Formula	Symmetry	Theory	Result
CeHg<sub>3</sub>	P6<sub>3</sub>/mmc	DFT-r2SCAN	Fermi-level DOS projected onto Ce 5d orbitals (per eV per Ce atom) 1.34; Fermi-level DOS projected onto Ce 4f orbitals (per eV per Ce atom) 0.41; Fermi-level DOS projected onto Hg 5d orbitals (per eV per Hg atom) 0.021
Ca8ZnAl2	C2/m	DFT-r2SCAN	Fermi-level DOS projected onto Ca 3d orbitals (per eV per Ca atom) 0.21; Fermi-level DOS projected onto Zn 3d orbitals (per eV per Zn atom) 0.002; Fermi-level DOS projected onto Al 3p orbitals (per eV per Al atom) 0.25
Ba<sub>4</sub>MgSbO<sub>8</sub>	Cmmm	DFT-r2SCAN	Fermi-level DOS projected onto Ba 5d orbitals (per eV per Ba atom) 0.055; Fermi-level DOS projected onto Sb 5s orbitals (per eV per Sb atom) 0.00; Fermi-level DOS projected onto Sb 5p orbitals (per eV per Sb atom) 0.003; Fermi-level DOS projected onto O 2p orbitals (per eV per O atom) 0.47
Ba<sub>2</sub>IrGa<sub>2</sub>	R-3m	r2SCAN+rVV10	Fermi-level DOS projected onto Ba 5d orbitals (per eV per Ba atom) 0.91; Fermi-level DOS projected onto Ir 5d orbitals (per eV per Ir atom) 0.54; Fermi-level DOS projected onto Ga 4s orbitals (per eV per Ga atom) 0.035; Fermi-level DOS projected onto Ga 4p orbitals (per eV per Ga atom) 0.38
Ca3Pt6Si2	Im-3m	DFT-r2SCAN	Fermi-level DOS projected onto Ca 3d orbitals (per eV per Ca atom) 0.17; Fermi-level DOS projected onto Pt 5d orbitals (per eV per Pt atom) 0.19; Fermi-level DOS projected onto Si 3p orbitals (per eV per Si atom) 0.37
LaCeZn2As2O2	P4mm	DFT-r2SCAN	Fermi-level DOS projected onto As 4p orbitals (per eV per As atom) 0.003; Fermi-level DOS projected onto O 2p orbitals (per eV per O atom) 0.002
UCu<sub>2</sub>Si<sub>2</sub>	I4/mmm	DFT-r2SCAN	Fermi-level DOS projected onto U 6d orbitals (per eV per U atom) 0.35; Fermi-level DOS projected onto U 5f orbitals (per eV per U atom) 1.36; Fermi-level DOS projected onto Cu 3d orbitals (per eV per Cu atom) 0.062; Fermi-level DOS projected onto Si 3p orbitals (per eV per Si atom) 0.14
V<sub>6</sub>Ru<sub>5</sub>Pt	Immm	DFT-r2SCAN	Fermi-level DOS projected onto V 3d orbitals (per eV per V atom) 1.23; Fermi-level DOS projected onto Ru 4d orbitals (per eV per Ru atom) 0.67; Fermi-level DOS projected onto Pt 5d orbitals (per eV per Pt atom) 0.41
thallium chromium uranium telluride Tl3Cr2UTe6	C2/m	r2SCAN+rVV10	Fermi-level DOS projected onto Tl 6s orbitals (per eV per Tl atom) 0.019; Fermi-level DOS projected onto Tl 6p orbitals (per eV per Tl atom) 0.14; Fermi-level DOS projected onto Cr 3d orbitals (per eV per Cr atom) 0.37; Fermi-level DOS projected onto U 6d orbitals (per eV per U atom) 0.061; Fermi-level DOS projected onto U 5f orbitals (per eV per U atom) 0.83; Fermi-level DOS projected onto Te 5s orbitals (per eV per Te atom) 0.022
Co<sub>2</sub>RhPt<sub>9</sub>	P4/mmm	DFT-r2SCAN	Fermi-level DOS projected onto Co 3d orbitals (per eV per Co atom) 0.37; Fermi-level DOS projected onto Rh 4d orbitals (per eV per Rh atom) 1.24; Fermi-level DOS projected onto Pt 5d orbitals (per eV per Pt atom) 0.92
Ba2Ni	C2/m	r2SCAN+rVV10	Fermi-level DOS projected onto Ba 5d orbitals (per eV per Ba atom) 0.72; Fermi-level DOS projected onto Ni 3d orbitals (per eV per Ni atom) 0.54
ZrTi<sub>2</sub>Cu	Immm	DFT-r2SCAN	Fermi-level DOS projected onto Zr 4d orbitals (per eV per Zr atom) 1.05; Fermi-level DOS projected onto Ti 3d orbitals (per eV per Ti atom) 0.96; Fermi-level DOS projected onto Cu 3d orbitals (per eV per Cu atom) 0.17
BaSr<sub>3</sub>Ca<sub>3</sub>	R-3	DFT-r2SCAN	Fermi-level DOS projected onto Ba 5d orbitals (per eV per Ba atom) 0.64; Fermi-level DOS projected onto Sr 4d orbitals (per eV per Sr atom) 0.35; Fermi-level DOS projected onto Ca 3d orbitals (per eV per Ca atom) 0.26
NiPd3Ga	C2/m	DFT-r2SCAN	Fermi-level DOS projected onto Ni 3d orbitals (per eV per Ni atom) 1.01; Fermi-level DOS projected onto Pd 4d orbitals (per eV per Pd atom) 0.34; Fermi-level DOS projected onto Ga 4s orbitals (per eV per Ga atom) 0.064; Fermi-level DOS projected onto Ga 4p orbitals (per eV per Ga atom) 0.30
La<sub>5</sub>V<sub>3</sub>O<sub>7</sub>S<sub>6</sub>	Pmmn	DFT-r2SCAN	Fermi-level DOS projected onto La 5d orbitals (per eV per La atom) 0.042; Fermi-level DOS projected onto La 4f orbitals (per eV per La atom) 0.026; Fermi-level DOS projected onto V 3d orbitals (per eV per V atom) 1.60; Fermi-level DOS projected onto O 2p orbitals (per eV per O atom) 0.14; Fermi-level DOS projected onto S 3p orbitals (per eV per S atom) 0.043
YFeCoGe<sub>2</sub>	I-4m2	DFT-r2SCAN	Fermi-level DOS projected onto Y 4d orbitals (per eV per Y atom) 0.24; Fermi-level DOS projected onto Fe 3d orbitals (per eV per Fe atom) 0.59; Fermi-level DOS projected onto Co 3d orbitals (per eV per Co atom) 0.46; Fermi-level DOS projected onto Ge 4s orbitals (per eV per Ge atom) 0.013; Fermi-level DOS projected onto Ge 4p orbitals (per eV per Ge atom) 0.069